First-principles data

With r2SCAN+rVV10 with HSE06 band edges, we obtain for the tetragonal CdZnTe<sub>2</sub> (001) [zincblende (100)]/tetragonal Ba<sub>2</sub>SnO<sub>4</sub> (001) heterojunction a valence-band offset (CdZnTe<sub>2</sub> minus Ba<sub>2</sub>SnO<sub>4</sub>) of 2.22 eV and a conduction-band offset (CdZnTe<sub>2</sub> minus Ba<sub>2</sub>SnO<sub>4</sub>) of -0.67 eV. Calculations on the tetragonal BaTe<sub>3</sub> (001)/tetragonal PbTiO<sub>3</sub> (100) heterojunction with r2SCAN+rVV10 with HSE06 band edges yield a valence-band offset (BaTe<sub>3</sub> minus PbTiO<sub>3</sub>) of -0.51 eV and a conduction-band offset (BaTe<sub>3</sub> minus PbTiO<sub>3</sub>) of -1.99 eV. With r2SCAN+rVV10 with HSE06 band edges, we obtain for the cubic ZnTe (110)/tetragonal TlInTe<sub>2</sub> (110) heterojunction a valence-band offset (ZnTe minus TlInTe<sub>2</sub>) of -0.21 eV and a conduction-band offset (ZnTe minus TlInTe<sub>2</sub>) of 0.91 eV. With r2SCAN+rVV10 with HSE06 band edges, we obtain for the cubic BaS (100)/B1 LiF (100) heterojunction a valence-band offset (BaS minus LiF) of 4.70 eV and a conduction-band offset (BaS minus LiF) of -4.08 eV. Calculations on the tetragonal AlInAs<sub>2</sub> (100) [zincblende (110)]/rhombohedral perovskite PrAlO<sub>3</sub> (11-20) heterojunction with r2SCAN+rVV10 with HSE06 band edges (remark: 4f levels left out) yield a valence-band offset (AlInAs<sub>2</sub> minus PrAlO<sub>3</sub>) of 3.54 eV and a conduction-band offset (AlInAs<sub>2</sub> minus PrAlO<sub>3</sub>) of -0.51 eV. Calculations on the cubic InSb (110)/tetragonal InGaSb<sub>2</sub> (112) [zincblende (110)] heterojunction, coincidence cell 2 with r2SCAN+rVV10 with dielectric-dependent hybrid r2SCAN band edges (remark: not checked against measurements) yield a valence-band offset (InSb minus InGaSb<sub>2</sub>) of -0.08 eV and a conduction-band offset (InSb minus InGaSb<sub>2</sub>) of -0.06 eV. Calculations on the rhombohedral InSe (0001)/cubic BaZrO<sub>3</sub> (100) heterojunction with r2SCAN+rVV10 with HSE06 band edges yield a valence-band offset (InSe minus BaZrO<sub>3</sub>) of 0.64 eV and a conduction-band offset (InSe minus BaZrO<sub>3</sub>) of -2.92 eV. Calculations on the cubic NaCl (100)/orthorhombic Ba<sub>2</sub>In<sub>2</sub>O<sub>5</sub> (100) heterojunction with r2SCAN+rVV10 with HSE06 band edges yield a valence-band offset (NaCl minus Ba<sub>2</sub>In<sub>2</sub>O<sub>5</sub>) of -1.14 eV and a conduction-band offset (NaCl minus Ba<sub>2</sub>In<sub>2</sub>O<sub>5</sub>) of 3.37 eV.